First-principles data

[rev-vdW-DF2//r²SCAN+rVV10] Ir(100) + 0.9 F/nm² (adsorbed on the bare surface), 1.18 nm^2 surface supercell (remark: r2SCAN+rVV10 missed its lab check on level shifts): work function = 5.89 eV, work function shift with respect to the unmodified surface = 0.09 eV
[RPBE on rescaled r²SCAN geometries] C1 Ta1 (space group Fm-3m), substrate-free layer, 2.97 nm thick, parallel to the (111) plane, 23-layer slab, Ta-terminated on both sides (remark: this method missed its lab check on elements' work functions): work function = 4.61 eV
[rev-vdW-DF2//r²SCAN+rVV10] Au(100) + 3.0 H/nm² (adsorbed on the bare surface), 1.34 nm^2 surface supercell (remark: r2SCAN+rVV10 missed its lab check on level shifts): work function = 5.31 eV, work function shift with respect to the unmodified surface = 0.01 eV
[r²SCAN+rVV10] restructured C54 TiSi2(001) with 30.6 F nm⁻² adsorbed on the initially bare surface, 1.57 nm^2 surface supercell (remark: a rebuilt layer, which a real surface needn't reach): work function = 5.63 eV, work function shift with respect to the unmodified surface = 1.12 eV